Computed values

Sr-doped polar orthorhombic Hf0.5Zr0.5O2 (Pca2₁) with Sr on 3.12% of cation sites and charge-compensating vacancies on 1.56% of O sites, Zr16Hf15SrO63 SQS (one configuration), (111) film, in-plane strain +1% biaxial, single domain, long axis labelled 1, polarization axis labelled 3 with its sense taken from the fluorite parent by r2SCAN+rVV10 (remark: not checked against measurements) → effective piezoelectric coefficient d33,f of a clamped film along the film normal -1.99 pm/V
rock salt AlN with In on 8.33% of the cation sites, stress-free, one quasi-random Al44In4N48 cell by HSE06 on r2SCAN+rVV10 geometries (remark: not checked against measurements) → ΔE_VBM with respect to the wurtzite phase (aligned at anion sites) 0.69 eV, conduction band minimum relative to that of the wurtzite phase, anion-aligned 1.36 eV
In0.5Ga0.5P coherently grown on (001)-oriented GaAs, mean line of the regular P atoms inside the In0.5Ga0.5P in a stack by r2SCAN ΔSCF on HSE06 geometries (remark: one small model of the interface; the alloy is an ordered stand-in) → P 2p3/2 core-level energy below the GaAs valence band maximum, with one-point calibration to experiment 128.30 eV
AlI3 on an otherwise clean Cu(111) surface, adsorbed as the whole molecule, 1.14 per square nanometre by vdW-DF2 (remark: partly dissociated, with a bond stretched by over 18%) → shortest Al_ads–Cu_surf bond distance 2.62 Å